[r2SCAN] Al1 Au3 Ba4 [#25]: unit-cell parameter a = 4.697 Å, b = 4.818 Å, c-axis lattice parameter = 12.32 Å
[r2SCAN] Al2 Rh1 Ta1(110) slab [#123], 12.4 Å thick film (remark: doubtful): DOS within ~0.2 eV of E_F = 0.461 states/eV per atom
[r2SCAN] Ga1 Mn1 V1 [#107]: frequency of the lowest Γ-point optical mode (negative values denote imaginary frequencies) = 192.1 cm-1
[r2SCAN] Mg2LaZn4 [I4/mmm], neutral La interstitial, 28-atom cell, from the pure elements: defect formation enthalpy ΔH_f = 5.03 eV
[TASK] Ti2VSi3 [Amm2], (010) surface, 7.5 Å film: DOS within ~0.2 eV of E_F = 0.548 states/eV per atom
[HSE06] Ti5Ni7 [P-3m1] (remark: doubtful: it includes the strain energy of another functional's geometry): formation energy per atom = -0.23 eV atom⁻¹
[PBEsol] In1 Ir2 Ti1 [#123], neutral Ti vacancy defect, supercell size: 32 atoms, reference: pure elements: defect formation enthalpy ΔH_f = 3.71 eV
[r²SCAN+SOC] Al2 Ga1 Hf2 W1 [#12]: mean atomic volume = 17.2 Å³/atom
[r2SCAN] Bi1 Li6 O8 Ta1 [#42]: formation energy per atom = -2.18 eV atom⁻¹
[r2SCAN] Cd1 Mg1 Se3 Zn1 [#156], neutral Mg vacancy defect, supercell size: 54 atoms, reference: pure elements: defect formation enthalpy ΔH_f = 5.26 eV
[r²SCAN+rVV10] Co1 Se2 Ti6 [#157], neutral Co-on-Se antisite defect, supercell size: 27 atoms, reference: pure elements (remark: doubtful: it includes the strain energy of another functional's geometry): defect formation enthalpy ΔH_f = 3.18 eV
[HSE06] Hf1 Li2 Na2 O4 [#2]: photon energy at which the absorption coefficient reaches 10 μm⁻¹ = 5.679 eV, optical reflectance for 589 nm light = 7.061 %, RI at 589 nm = 1.724, imaginary refractive index (589 nm) = 0.000, RI at 193 nm = 2.071, imaginary refractive index (193 nm) = 0.295
[MACE-MPA-0 (machine-learned potential)] C6 Nb1 Ta5 [#164], neutral Ta vacancy defect (site 2 of 3), supercell size: 48 atoms, reference: pure elements: defect formation enthalpy ΔH_f = 3.93 eV
[HSE06] Cu1 Hf5 Zn4(110) slab [#123], 9.2 Å thick film (remark: doubtful: it includes the strain energy of another functional's geometry): surface formation energy = 1.91 J/m2
[MACE-MPA-0 (machine-learned potential)] cerium diphosphide [#14]: mean atomic volume = 20.4 Å³/atom
[HSE06] Hf2 N3 Ti1(100) slab [#11], 5.4 Å thick film: DOS within ~0.2 eV of E_F = 0.190 states/eV per atom
[LDA] D019 MoCo3 [P63/mmc], Ge substituting for Co, 1 in 18 (remark: doubtful: it includes the strain energy of another functional's geometry): substitutional energy = 0.13 eV
[PBEsol] Y2ScIn3Se6 [C2/m], Pb substituting for In (site 2 of 2), 1 in 12: substitutional energy = 0.74 eV
[HISS] B6 Nb2 Y1(101̄0) slab [#191], 9.4 Å thick film (remark: doubtful: it includes the strain energy of another functional's geometry): surface formation energy = 4.15 J/m2
[HISS] Ca1 Cs1 F2 H1 [#123]: second-order elastic constant C44 = 22.69 GPa, Poisson's ratio (Hill) = 0.231, polycrystalline longitudinal sound velocity = 4.536 km/s, S-wave velocity of the polycrystalline material = 2.684 km/s, θ_D^el = 333.2 K
[HSE12s] F6 Pb1 Pd1(112̄0) slab [#166], 3.7 Å thick film: ionisation energy = 9.91 eV
[HSE06] Mo3 Ta2 [#139], neutral Mo vacancy defect (8-fold site), 25-atom simulation cell, Mo-rich chemical potentials (remark: doubtful: it includes the strain energy of another functional's geometry): defect formation enthalpy ΔH_f = 3.58 eV
[HSE06+D3(BJ)] Mo3 Se8 W1 [#187], Sb dopant on a W site, site fraction 1/4: net spin magnetization integrated over the cell = 1 μB, largest single-site spin moment (m_max) = 0.244 μB
[PBEsol] Ag5 Al2(101̄1) slab [#166], 12.5 Å thick film: DOS within ~0.2 eV of E_F = 0.320 states/eV per atom
[r2SCAN] Ag3 Te2 [#3]: unit-cell parameter a = 4.332 Å, b = 6.674 Å, c-axis lattice parameter = 4.337 Å
[r²SCAN+SOC] Mg3 Sc1 Zr2 [#12], Hf dopant on a Zr site (next to 3 Mg, 3 Sc and 6 Zr), site fraction 1/12: DOS within ~0.4 eV of E_F = 0.871 states/eV per atom
[r2SCAN] Au9CuIn2 [P4/mmm], neutral Au interstitial, 24-atom cell: maximum change in position of a host atom = 2.812 Å
[r2SCAN] Co1 Mg1 Rh1 Si1(110) slab [#216], 4.1 Å thick film: work function φ = 4.12 eV
[PET-OMat-S+D3(BJ) (machine-learned potential)] Cd3 Hg1 Mg1 Se1 Te4 [#1]: S-wave velocity of the polycrystalline material = 1.471 km/s, θ_D^el = 153.7 K
[PBEsol] Cr2 Mn1 V1(110) slab [#216], 8.0 Å thick film (remark: doubtful): surface formation energy = 3.45 J/m2
[HSE06+D3] Br2 I1 Sc1 [#12], two-dimensional crystal, N = 2 layers: EA = 3.68 eV
[r2SCAN] Mg5 Sr1 Zn2 [#71], Ag dopant on a Mg site (10-fold site), site fraction 1/15: unit-cell parameter a = 4.258 Å, b = 8.247 Å, c-axis lattice parameter = 10.64 Å, average distance from the impurity site to the 10 nearest atoms = 2.982 Å, change in average atomic volume = -1.767 %